Formula & Symmetry & Theory & Remark & Formation energy [eV/atom] \\
\hline
AgMnSe$_2$ & No. 160 & LDA & doubtful: it relaxed to a cell whose proportions differ from the given one's by over 8% & -0.15 \\
PdRb$_2$S$_2$ & No. 36 & vdW-DF-C09 & - & -1.17 \\